First-principles data

VASP (PBEsol) predicts that zinc-doped CuInSe2 with a dopant concentration of 10^20.7 cm⁻³, annealed at 400 °C after growth at 550 °C, an anion share of 1, a copper share of 1 and a hydrogen partial pressure of 10^−2 bar (remark: a lower limit) has a log₁₀ solid solubility (cm⁻³) of 21.50. VASP (PBEsol with hybrid band edges) predicts that ZnTe grown in a hydrogen ambient (10^−1 bar, 1000 °C, anion share 0.3) with N at a doping level of 10^20.2 cm⁻³ and given a post-growth anneal at 500 °C has a log₁₀ solid solubility (cm⁻³) of 17.49 and a supersaturation (μ − μ_sat) of 0.700 eV.